Calculated properties

Task: estimate the DFT (r2SCAN) result for Cl in an interstitial position in anatase titanium dioxide in I41/amd (most stable configuration on the diffusion path) (remark: a rival form or path lies close; not checked against measurements).
Answer: min eig(Pij), elastic dipole tensor, q = -1, EF − E_VBM = 0 (positive for expansion) 9.7 eV, elastic dipole tensor, middle principal component, q = -1, EF at VBM, positive if the defect expands the lattice 21.0 eV and maximum eigenvalue of the elastic dipole tensor Pij for q = -1 and EF = E_VBM (positive = expansive) 23.7 eV

Q: What does hybrid DFT (HSE06) give for F in an interstitial position in α-alumina (most stable configuration on the diffusion path) (remark: not checked against measurements)?
A: The min eig(Pij), elastic dipole tensor, q = -1, EF − E_VBM = 0 (positive for expansion) is 1.0 eV, the elastic dipole tensor, middle principal component, q = -1, EF at VBM, positive if the defect expands the lattice is 20.4 eV and the maximum eigenvalue of the elastic dipole tensor Pij for q = -1 and EF = E_VBM (positive = expansive) is 20.4 eV.

Task: estimate the DD-r²SCAN result for an Al atom occupying a Sc lattice site in cubic scandium oxide in Ia-3 (lowest-energy structure taken separately for each charge) (remark: not checked against measurements).
Answer: lowest eigenvalue of the elastic dipole tensor in charge state 0 (positive for lattice expansion) -10.7 eV, median of the three elastic dipole tensor eigenvalues for the defect with charge 0 (positive when the crystal tends to expand) -10.7 eV and highest principal component of the elastic dipole tensor, P_max (charge state 0, positive for expansion of the host) -8.9 eV

Q: What does DFT (r2SCAN) give for a Si atom occupying a Sc lattice site in L12 scandium trialuminide in Pm-3m (remark: not checked against measurements)?
A: The P_min, lowest principal value of the elastic dipole tensor Pij (P > 0 for expansion) is -1.1 eV, the middle principal value of the elastic dipole tensor Pij (positive = expands the crystal) is -0.5 eV and the highest principal component of the elastic dipole tensor, P_max (positive for expansion of the host) is -0.5 eV.

Q: What does DFT (r2SCAN) give for As on O's site in monoclinic HfO2 in P21/c (in its lowest form at each charge) (remark: not checked against measurements)?
A: The min eig(Pij), elastic dipole tensor, q = +1, EF − E_VBM = 0 (positive for expansion) is 5.9 eV, the elastic dipole tensor, middle principal component, q = +1, EF at VBM, positive if the defect expands the lattice is 14.3 eV and the maximum eigenvalue of the elastic dipole tensor Pij for q = +1 and EF = E_VBM (positive = expansive) is 22.5 eV.

Q: What does DD-r²SCAN give for H in an interstitial position next to H in an interstitial position in zinc-blende SiGe (ordered alloy, lowest-energy configuration for each charge state) (remark: not checked against measurements)?
A: The lowest eigenvalue of the elastic dipole tensor in charge state 0 (positive for lattice expansion) is 2.7 eV, the median of the three elastic dipole tensor eigenvalues for the defect with charge 0 (positive when the crystal tends to expand) is 3.0 eV and the highest principal component of the elastic dipole tensor, P_max (charge state 0, positive for expansion of the host) is 3.0 eV.

Task: estimate the hybrid DFT (HSE06) result for Na in an interstitial position in alpha-quartz silica in P3221 (most stable configuration on the diffusion path) (remark: not checked against measurements).
Answer: min eig(Pij), elastic dipole tensor, q = +1, EF − E_VBM = 0 (positive for expansion) 0.2 eV, elastic dipole tensor, middle principal component, q = +1, EF at VBM, positive if the defect expands the lattice 1.1 eV and maximum eigenvalue of the elastic dipole tensor Pij for q = +1 and EF = E_VBM (positive = expansive) 6.1 eV

Task: estimate the DFT (r2SCAN) result for a N atom occupying a C lattice site next to a B atom occupying a C lattice site in 4H-silicon carbide in P63mc (lowest-energy structure taken separately for each charge) (remark: not checked against measurements).
Answer: min eig(Pij), elastic dipole tensor, q = +1, EF − E_VBM = 0 (positive for expansion) -1.7 eV, elastic dipole tensor, middle principal component, q = +1, EF at VBM, positive if the defect expands the lattice 2.7 eV and maximum eigenvalue of the elastic dipole tensor Pij for q = +1 and EF = E_VBM (positive = expansive) 7.9 eV

Task: estimate the hybrid DFT (HSE06) result for an O vacancy next to a Na atom occupying a Mg lattice site in magnesium oxide (MgO) (lowest-energy structure taken separately for each charge) (remark: the supercell may bias an open shell's anisotropy; not checked against measurements).
Answer: lowest eigenvalue of the elastic dipole tensor in charge state 0 (positive for lattice expansion) 4.0 eV, median of the three elastic dipole tensor eigenvalues for the defect with charge 0 (positive when the crystal tends to expand) 7.6 eV and highest principal component of the elastic dipole tensor, P_max (charge state 0, positive for expansion of the host) 7.6 eV

Q: What does DFT (PBEsol) give for interstitial Pt in beta-Si3N4 in P63/m (in the lowest form on its migration path) (remark: not checked against measurements)?
A: The lowest eigenvalue of the elastic dipole tensor in charge state 0 (positive for lattice expansion) is 2.9 eV, the median of the three elastic dipole tensor eigenvalues for the defect with charge 0 (positive when the crystal tends to expand) is 2.9 eV and the highest principal component of the elastic dipole tensor, P_max (charge state 0, positive for expansion of the host) is 8.7 eV.

Q: What does hybrid DFT (HSE06) give for P on N's site next to interstitial F in wurtzite GaN in P63mc (in its lowest form at each charge) (remark: not checked against measurements)?
A: The min eig(Pij), elastic dipole tensor, q = +1, EF − E_VBM = 0 (positive for expansion) is 22.2 eV, the elastic dipole tensor, middle principal component, q = +1, EF at VBM, positive if the defect expands the lattice is 28.5 eV and the maximum eigenvalue of the elastic dipole tensor Pij for q = +1 and EF = E_VBM (positive = expansive) is 31.1 eV.

Q: What does DFT (PBEsol) give for a Ga vacancy next to an Y atom occupying a Ga lattice site in gallium arsenide (GaAs) (most stable configuration on the diffusion path) (remark: the same calculation in r2SCAN missed its lab check)?
A: The min eig(Pij), elastic dipole tensor, q = -3, EF − E_VBM = 0 (positive for expansion) is -7.6 eV, the elastic dipole tensor, middle principal component, q = -3, EF at VBM, positive if the defect expands the lattice is 0.0 eV and the maximum eigenvalue of the elastic dipole tensor Pij for q = -3 and EF = E_VBM (positive = expansive) is 0.3 eV.

Task: estimate the DFT (r2SCAN) result for an O vacancy next to a Si atom occupying an Y lattice site in cubic yttrium oxide (lowest-energy structure taken separately for each charge) (remark: not checked against measurements).
Answer: min eig(Pij), elastic dipole tensor, q = +3, EF − E_VBM = 0 (positive for expansion) -14.8 eV, elastic dipole tensor, middle principal component, q = +3, EF at VBM, positive if the defect expands the lattice -7.8 eV and maximum eigenvalue of the elastic dipole tensor Pij for q = +3 and EF = E_VBM (positive = expansive) -3.3 eV

Q: What does hybrid DFT (HSE06) give for an O atom occupying an As lattice site in aluminum arsenide (AlAs) (lowest-energy structure taken separately for each charge) (remark: not checked against measurements)?
A: The min eig(Pij), elastic dipole tensor, q = +1, EF − E_VBM = 0 (positive for expansion) is -13.7 eV, the elastic dipole tensor, middle principal component, q = +1, EF at VBM, positive if the defect expands the lattice is -13.7 eV and the maximum eigenvalue of the elastic dipole tensor Pij for q = +1 and EF = E_VBM (positive = expansive) is -0.8 eV.

Task: estimate the DFT (r2SCAN) result for a Na atom occupying an In lattice site in indium phosphide (InP) (lowest-energy structure taken separately for each charge).
Answer: min eig(Pij), elastic dipole tensor, q = -1, EF − E_VBM = 0 (positive for expansion) 0.5 eV, elastic dipole tensor, middle principal component, q = -1, EF at VBM, positive if the defect expands the lattice 4.1 eV and maximum eigenvalue of the elastic dipole tensor Pij for q = -1 and EF = E_VBM (positive = expansive) 4.1 eV

Q: What does DFT (r2SCAN) give for a Mo atom occupying an Al lattice site in aluminum nitride (AlN) (lowest-energy structure taken separately for each charge) (remark: not checked against measurements)?
A: The min eig(Pij), elastic dipole tensor, q = -1, EF − E_VBM = 0 (positive for expansion) is 3.8 eV, the elastic dipole tensor, middle principal component, q = -1, EF at VBM, positive if the defect expands the lattice is 15.7 eV and the maximum eigenvalue of the elastic dipole tensor Pij for q = -1 and EF = E_VBM (positive = expansive) is 18.6 eV.

Q: What does DD-r²SCAN give for a Zn vacancy next to a W atom occupying an In lattice site in IGZO (InGaZnO4) in P2/m (chemically ordered cations, lowest-energy relaxed structure in each charge state) (remark: not checked against measurements)?
A: The min eig(Pij), elastic dipole tensor, q = +1, EF − E_VBM = 0 (positive for expansion) is -9.6 eV, the elastic dipole tensor, middle principal component, q = +1, EF at VBM, positive if the defect expands the lattice is -2.6 eV and the maximum eigenvalue of the elastic dipole tensor Pij for q = +1 and EF = E_VBM (positive = expansive) is -1.1 eV.

Task: estimate the DD-r²SCAN result for a Ge vacancy next to an As atom occupying a Ge lattice site in rutile germanium dioxide in P42/mnm (lowest-energy structure taken separately for each charge) (remark: the supercell may bias an open shell's anisotropy; not checked against measurements).
Answer: min eig(Pij), elastic dipole tensor, q = -2, EF − E_VBM = 0 (positive for expansion) 0.0 eV, elastic dipole tensor, middle principal component, q = -2, EF at VBM, positive if the defect expands the lattice 8.2 eV and maximum eigenvalue of the elastic dipole tensor Pij for q = -2 and EF = E_VBM (positive = expansive) 10.0 eV

Task: estimate the HSEsol result for F in an interstitial position next to a F atom occupying an O lattice site in cubic indium oxide (lowest-energy structure taken separately for each charge) (remark: not checked against measurements).
Answer: lowest eigenvalue of the elastic dipole tensor in charge state 0 (positive for lattice expansion) 4.0 eV, median of the three elastic dipole tensor eigenvalues for the defect with charge 0 (positive when the crystal tends to expand) 9.3 eV and highest principal component of the elastic dipole tensor, P_max (charge state 0, positive for expansion of the host) 10.5 eV

Q: What does RPBE give for a Li atom occupying a Mo lattice site in tetragonal molybdenum disilicide (remark: not checked against measurements)?
A: The P_min, lowest principal value of the elastic dipole tensor Pij (P > 0 for expansion) is 1.6 eV, the middle principal value of the elastic dipole tensor Pij (positive = expands the crystal) is 1.6 eV and the highest principal component of the elastic dipole tensor, P_max (positive for expansion of the host) is 1.8 eV.

Q: What does DD-r²SCAN give for a Si atom occupying a Zr lattice site in monoclinic zirconia (lowest-energy structure taken separately for each charge) (remark: the supercell may bias an open shell's anisotropy; not checked against measurements)?
A: The min eig(Pij), elastic dipole tensor, q = -1, EF − E_VBM = 0 (positive for expansion) is -0.4 eV, the elastic dipole tensor, middle principal component, q = -1, EF at VBM, positive if the defect expands the lattice is 5.6 eV and the maximum eigenvalue of the elastic dipole tensor Pij for q = -1 and EF = E_VBM (positive = expansive) is 8.9 eV.

Task: estimate the DFT (r2SCAN) result for a N atom occupying an O lattice site next to a Mg atom occupying a Hf lattice site in HZO (HfZrO4) in Pc (ordered alloy, lowest-energy configuration for each charge state) (remark: the supercell may bias an open shell's anisotropy; not checked against measurements).
Answer: min eig(Pij), elastic dipole tensor, q = +2, EF − E_VBM = 0 (positive for expansion) -1.5 eV, elastic dipole tensor, middle principal component, q = +2, EF at VBM, positive if the defect expands the lattice 4.7 eV and maximum eigenvalue of the elastic dipole tensor Pij for q = +2 and EF = E_VBM (positive = expansive) 11.3 eV

Task: estimate the DD-r²SCAN result for a vanadium atom occupying a B lattice site in boron nitride (BN) in F-43m (lowest-energy structure taken separately for each charge) (remark: not checked against measurements).
Answer: min eig(Pij), elastic dipole tensor, q = +1, EF − E_VBM = 0 (positive for expansion) 24.6 eV, elastic dipole tensor, middle principal component, q = +1, EF at VBM, positive if the defect expands the lattice 24.6 eV and maximum eigenvalue of the elastic dipole tensor Pij for q = +1 and EF = E_VBM (positive = expansive) 29.0 eV

Q: What does DD-r²SCAN give for Mg at a substitutional site next to B at a substitutional site in diamond (carbon) (lowest-energy structure taken separately for each charge)?
A: The min eig(Pij), elastic dipole tensor, q = +1, EF − E_VBM = 0 (positive for expansion) is 31.1 eV, the elastic dipole tensor, middle principal component, q = +1, EF at VBM, positive if the defect expands the lattice is 31.1 eV and the maximum eigenvalue of the elastic dipole tensor Pij for q = +1 and EF = E_VBM (positive = expansive) is 31.7 eV.